First-principles data

## monoclinic zirconia, fluorine-nitrogen pair (F_O–N_O), charge +1, spin 1/2, on the O site with 3 Zr at a mean 2.09 Å and the O site with 3 Zr at a mean 2.09 Å, about C1 symmetry, nucleus: Zr with 5 O at 2.04 to 2.23 Å, 1 F at 2.20 Å and 1 N at 2.20 Å, 2.2 Å from the atom with the most spin
HSE06 results
remark: this charge is never the stable one; the isotropic part lacks core polarization
axial hyperfine parameter b of ⁹¹Zr (defined by A∥ = a + 2b): 0.56 MHz

## HfZrO4 (HZO) (space group Pc, monoclinic), lanthanum-vacancy pair (La_Hf–V_O), polar orthorhombic phase, Hf and Zr in alternate (001) planes, charge +2, spin 1/2, on the O site with 2 Hf and 1 Zr at a mean 2.11 Å, about C1 symmetry, nucleus: Zr with 7 O at 2.03 to 2.28 Å, 2.28 Å from the atom with the most spin
PBEsol on HSE06 geometries results
remark: the defect's images may have set the spin's place; the isotropic part lacks core polarization
axial hyperfine parameter b of ⁹¹Zr (defined by A∥ = a + 2b): -0.64 MHz